Simulation summary

Formula  Case  Functional  Remark  Rising-edge energy at 0.25 Mb in the O K-edge absorption spectrum [eV]  Centroid energy of the O K-edge absorption spectrum between 528 and 548 eV [eV]  E_peak (O K-edge XAS, peak 1 of 3) [eV]  Energy of the 2nd of 3 maxima in the oxygen K-edge X-ray absorption spectrum [eV]  Oxygen K-edge NEXAFS peak position (3rd peak out of 3) [eV]
amorphous InGaZnO4  O atom (of a hydroxyl; neighbours Ga at 1.96 Å (which has 5 O), Zn at 2.12 Å (4 O), In at 2.40 Å (5 O); H at 0.996 Å; 1.0 Å from the defect) at interstitial H (charge +1; as a hydroxyl; nearest metals Ga at 2.5 Å, Zn at 2.6 Å, Zn at 2.7 Å, In at 2.7 Å and Zn at 3.1 Å), 1 eV broadening, energy scale calibrated to ZnO's measured peak  r2SCAN with a full core hole  such values missed their lab check; a learned potential made the glass  533.22  539.58  536.6  538.8  543.5